Calculations on Zr13N15 [C2/m] with a learned potential, on a structure that the potential relaxed and DFT didn't yield a volume after relaxation with a machine-learning interatomic potential instead of DFT of 12.79 Å3/atom, a ΔE$_f$ with both energy and relaxation from an ML potential instead of DFT of -1.753 eV atom⁻¹ and a MLIP energy above competing phases (MLIP-relaxed structure, no DFT relaxation) of 51 meV/atom.
With r2SCAN meta-GGA, we obtain for Pr$_6$Dy$_9$H$_4$O$_{15}$F$_{11}$ [Amm2, #38] a K$_0$ of 144 GPa.
Calculations on NaSn$_6$Ge$_{24}$MoTe$_{32}$ [R3m, #160] with r2SCAN+rVV10 yield a magnetic moment of 0.00 Bohr magnetons per atom.
Calculations on LiYH$_4$ [Pban, #50] with r2SCAN meta-GGA yield a crystal density of 2.54 g/cm3, an energy relative to the most stable decomposition products of 90 meV/atom and a cohesive energy per atom of 3.05 eV atom⁻¹.
With r2SCAN meta-GGA, we obtain for a HfMo$_7$N$_{12}$(130) slab [Cm, #8] an E$_{surf}$ of 1.93 J/m^2.
Calculations on Ru$_2$TiSb [I4/mmm, #139] with r2SCAN-L yield an atomic volume of 15.6 Å3/atom.
With r2SCAN meta-GGA, we obtain for LaNiGa$_2$ [Cmcm, #63] a K$_0$ of 91 GPa.
Calculations on Rb$_{10}$K$_9$In(N$_3$)$_{20}$ [P1, #1] with r2SCAN+rVV10 yield a formation energy from the elements of -0.20 eV atom⁻¹.